First-principles data

Q: What does r²SCAN give for FeB-type LaCu?
A: The pressure coefficient dω/dp of the highest optical phonon is 8.1 cm-1/GPa, the mode Grüneisen parameter γ of the highest optical phonon is 2.70, the lowest mode Grüneisen parameter γ_i, excluding modes below 50 cm-1 is -0.2 and the bulk modulus B is 52 GPa.

Q: What does r²SCAN+rVV10 give for MgGaAlTe3Se (P1) (at a temperature of 300 K)?
A: The single-grain lattice thermal conductivity κ_l (a axis, 100 nm grain) is 2.6 W m-1 K-1, the intragranular κ_lat along the b axis (grain size 100 nm) is 2.6 W m-1 K-1 and the c-axis lattice thermal conductivity of a single 100 nm grain is 3.2 W m-1 K-1.

Q: What does r²SCAN give for Ag2GeSiS4 (Pmn21) (remark: signs depend on the cell's orientation)?
A: The electrooptic constant r51 is 9.80 pm/V, the electrooptic constant r13 is 1.38 pm/V, the electrooptic constant r42 is 1.37 pm/V, the electrooptic constant r33 is -1.27 pm/V and the electrooptic constant r23 is 1.03 pm/V.

Q: What does r²SCAN+rVV10 give for vacancy-ordered double perovskite cesium hexabromostannate(IV) (at a temperature of 300 K)?
A: The phonon frequency below which 50% of the heat is carried is 27 1/cm and the phonon frequency below which 90% of the heat is carried is 61 1/cm.

Task: estimate the r²SCAN result for CaGa2O4 (Pna21).
Answer: highest linear electro-optical (Pockels) coefficient 1.00 pm/V, maximum n³r 6.10 pm/V and maximum n³r/ε with ε along the applied field 0.54 pm/V

Task: estimate the r²SCAN result for monoclinic cobalt diarsenide (remark: may be too low, without LO-TO splitting).
Answer: ω_max 329 1/cm

Task: estimate the HSE06 + spin-orbit coupling result for CB electrons in Pb2TeO5 (C2/c).
Answer: maximum PF/τ at 300 K 5.5 ×10¹⁰ W/(m K² s), maximum PF/τ at 600 K 15 ×10¹⁰ W/(m K² s) and maximum PF/τ at 900 K 29 ×10¹⁰ W/(m K² s)

Task: estimate the r²SCAN+U result for CrHfTaO6 (P42nm) (at a temperature of 600 K).
Answer: phonon frequency below which 50% of the heat is carried 71 1/cm and phonon frequency below which 90% of the heat is carried 207 1/cm